{"compound": "K₃AgMg₄(AsO₄)₄·4H₂O", "space_group": "P1, No. 1", "method": "HSE06", "calculated band-gap energy [eV]": 4.59}
{"compound": "SnWO₄ (tin(II) tungstate)", "space_group": "Pnma, No. 62", "method": "HSE06", "calculated band-gap energy [eV]": 4.00, "measured": "SnWO4 (β, P213): band gap = 2.7 eV (approximate)"}
{"compound": "Al₂Zn₃MgAgLiO₈", "space_group": "P1, No. 1", "method": "r2SCAN", "calculated band-gap energy [eV]": 1.62}
{"compound": "In23NbSb8S48", "space_group": "Pm", "method": "HSEsol", "calculated band-gap energy [eV]": 0.88}
{"compound": "pseudowollastonite-type BaGeO3", "space_group": "C2/c", "method": "HSE06", "calculated band-gap energy [eV]": 5.43}
{"compound": "WTaY₅O₁₂", "space_group": "P1̄, No. 2", "method": "G0W0 with spin-orbit coupling", "calculated band-gap energy [eV]": 2.07}
{"compound": "BeZnTe₂", "space_group": "Cmmm, No. 65", "method": "DD-r2SCANH with spin-orbit coupling", "calculated band-gap energy [eV]": 2.19}
{"compound": "CuRb₅Sb₂", "space_group": "R3̄m, No. 166", "method": "HSE06", "calculated band-gap energy [eV]": 1.37}
{"compound": "Be₄ZnO₅", "space_group": "P2₁, No. 4", "method": "HSE06", "calculated band-gap energy [eV]": 6.82}
{"compound": "BaAg2SiSe4", "space_group": "I222", "method": "an optimally tuned hybrid with spin-orbit coupling", "calculated band-gap energy [eV]": 1.71, "measured": "BaAg2SiSe4 (tetragonal, I-42m): band gap = 1.83 eV"}
{"compound": "AlSiCN", "space_group": "P3m1", "method": "HSE06", "calculated band-gap energy [eV]": 4.41}
{"compound": "AgPtOs", "space_group": "R3̄m, No. 166", "method": "r2SCAN", "calculated band-gap energy [eV]": 0.00}
{"compound": "ordered MgTe₀.₂₅Se₀.₇₅", "space_group": "Pm3̄m, No. 221", "method": "HSE06", "calculated band-gap energy [eV]": 2.02}
{"compound": "lead-tin yellow type I (Pb₂SnO₄)", "space_group": "P4₂/mbc, No. 135", "method": "HSE06", "calculated band-gap energy [eV]": 3.23}
{"compound": "TcTa₁₁Ge₂₄", "space_group": "C2, No. 5", "method": "r2SCAN", "calculated band-gap energy [eV]": 0.00}
{"compound": "Al₄In₄NiMgF₃₀", "space_group": "P1̄, No. 2", "method": "DD-RSH-CAM with spin-orbit coupling", "calculated band-gap energy [eV]": 8.09}